Crystal	Space group	Case	Functional	Remark	Result
orthorhombic Ta$_2$TiW$_3$	#65	-	r2SCAN	-	density of states within about 0.2 eV of the Fermi level 1.013 states/eV per atom; Drude plasma energy (mean over directions) 6.711 eV; resistivity times mean free path, ρλ (mean over directions) 6.600 10⁻¹⁶ Ω m²
cubic CaIn$_3$	#221	-	r2SCAN	-	electron-phonon coupling constant λ 0.535; electrons' mean free path at 300 K 9.273 nm
rhombohedral Hf$_2$CdC	#160	-	r2SCAN	without LO-TO splitting	top optical phonon 597 cm-1
Zn3CoN	P4/mmm	-	RPA@PBEsol	doubtful: it includes the strain energy of another functional's geometry	energy of mixing from Co4N and Zn4N in the Pm-3m structure -5.814 meV/atom
tetragonal KCs$_2$BP$_2$	#139	-	PBEsol	doubtful	mean electron mass 0.97 m_e
tetragonal FeCuN	#129	at p = 12 GPa	r2SCAN	-	change in volume -6.557 %
tetragonal Mg$_5$Co	#123	-	optB88-vdW	-	density of states within about 0.2 eV of the Fermi level 0.512 states/eV per atom
trigonal SnGe$_4$Si	#156	-	GFN1-xTB (tight binding)	-	bulk modulus 67 GPa
trigonal ZrWS$_2$Te$_2$	#156	at p = 6 GPa	r2SCAN	-	density of states within about 0.2 eV of the Fermi level 0.392 states/eV per atom
trigonal TaWMo$_2$S$_8$	#156	-	rVV10	-	density of states within about 0.4 eV of the Fermi level 0.192 states/eV per atom; shear modulus (Hill average) 33.34 GPa; Young's modulus (Hill average) 83.89 GPa; elastic constant C11 203.4 GPa; elastic constant C12 58.31 GPa; elastic constant C13 12.14 GPa
tetragonal Rb$_2$AsF$_5$	#107	-	G0W0+BSE	-	binding energy of the lowest direct exciton 2.511 eV; energy of the lowest bright exciton 5.742 eV; refractive index at 589 nm with excitons 1.498
monoclinic ordered MgHf$_{0.5}$Ti$_{0.5}$N$_2$	#10	+1.5% uniaxial strain parallel to [001]	r2SCAN	-	volume 11 Å³/atom
rhombohedral CuGe$_4$S$_2$Se$_3$	#160	-	r2SCAN	doubtful: it relaxed to a cell whose proportions differ from the given one's by over 8%	calculated band gap 0.0 eV
trigonal ordered Cd$_{0.5}$Hg$_{0.5}$S	#156	(0001) biaxial strain, ε = +2.4%	PBEsol	-	strain normal to the (0001) plane -2.234 %
triclinic CsRb$_2$K$_3$TeS$_2$Se$_3$	#1	-	PBEsol	-	mean electron mass 0.37 m_e
cubic LiNbRhTl	#216	-	r2SCAN	-	energy of formation -0.2 eV/atom
Ca4RuIrRh2N4	Fmmm, #69	-	r2SCAN	-	energy of formation -0.7 eV/atom
rhombohedral InGa$_3$BAs$_5$	#160	using the InGa$_3$BP$_5$ cell parameters	r2SCAN	-	calculated band gap 0.0 eV
tetragonal K$_5$AgO$_2$Te	#123	-	MACE-MPA-0 (machine-learned potential)	-	bulk modulus 23 GPa
monoclinic ordered P$_2$Se$_{0.75}$S$_{0.25}$	#8	-	r2SCAN+D3(BJ)	-	mean electron mass 0.23 m_e
tetragonal TaIrRhZn	#119	[001] axis strained by +1.5%, remaining dimensions unchanged	HSE06	-	lowest optical phonon at the zone centre (negative if imaginary) 126.3 cm⁻¹
HfNbP	P-62m	-	PBEsol	without LO-TO splitting	top optical phonon 424 cm-1
hexagonal VWSe$_2$Te$_2$	#187	-	rVV10	-	net moment 0.2 μB/atom
hexagonal Pt$_3$Rh	#194	-	r2SCAN	-	density of states within about 0.2 eV of the Fermi level 1.833 states/eV per atom